Simulation summary

When the Langmuir-Hinshelwood step hfac* + H2O* → Hhfac* + OH* on Ir(100) (Hhfac: hexafluoroacetylacetone (enol), hfac: hexafluoroacetylacetonate) is calculated with harmonic transition-state theory on RPBE//rev-vdW-DF2 (remark: a lower minimum lies just before the saddle), the log10 of the forward rate constant in s⁻¹ (200 °C, per site at unit coverages) is 7.6, the log10 of the forward rate constant in s⁻¹ (300 °C, per site at unit coverages) is 8.1 and the log10 of the forward rate constant in s⁻¹ (400 °C, per site at unit coverages) is 8.5.
We ran harmonic transition-state theory on RPBE//rev-vdW-DF2 on the reaction Rh(EtCp)(chd)* → Rh(cyclo[CH2CHCHCHCHCH])(EtCp)* + H* on Rh(211) precovered with 1.1 (EtCp) per nm² (1.78 nm² cell, chd: 1,3-cyclohexadiene) (remark: an adsorbate's ring lies on the surface, and has nearly left its metal; may be too fast, as any rise to the separated fragments isn't counted; the reactant is unbound in this method, so this means little) and found that its log10 of the forward rate constant in s⁻¹ (200 °C) is 9.3, its log10 of the forward rate constant in s⁻¹ (300 °C) is 10.1 and its log10 of the forward rate constant in s⁻¹ (400 °C) is 10.6.
When the elementary step N2O* → N2* + O* on Ru(0001) precovered with 1.9 cyclopentadienyl groups per nm² (simulation cell of 1.59 nm² in the surface plane) is calculated with harmonic transition-state theory on r2SCAN+rVV10//rev-vdW-DF2 (remark: the same calculation in rev-vdW-DF2 missed its lab check on clean surfaces' barriers), the log10 of the forward rate constant in s⁻¹ (200 °C) is 11.5, the log10 of the forward rate constant in s⁻¹ (300 °C) is 11.8, the log10 of the forward rate constant in s⁻¹ (400 °C) is 12.0, the log10 of the backward rate constant in s⁻¹ (300 °C, per site at unit coverages) is -13.2 and the log10 of the reaction probability per collision from the gas (300 °C, if the layer doesn't block it) is 0.0.